Simulation summary

compound  space group  method  orientationally averaged ρλ figure of merit [10⁻¹⁶ Ω m²]  in-plane ρ0 × λ (⊥ c) [10⁻¹⁶ Ω m²]  ρλ figure of merit for c-axis transport [10⁻¹⁶ Ω m²]  Poisson's ratio (Voigt–Reuss–Hill average)  isotropic aggregate VP [km/s]  shear sound speed (polycrystalline) [km/s]
InCuPt2  I4/mmm, tetragonal  PBEsol  10.34  12.37  7.780  0.358  4.253  2.001
In2BaSb  P4mm, tetragonal  PBEsol  37.18  27.09  145.7  0.248  3.057  1.768
Y2SiSe  R-3m  PBEsol  40.45  35.06  58.36  0.259  5.094  2.905
AgAuCuLa  R3m, rhombohedral  PBEsol  15.40  13.03  24.23  0.372  3.417  1.541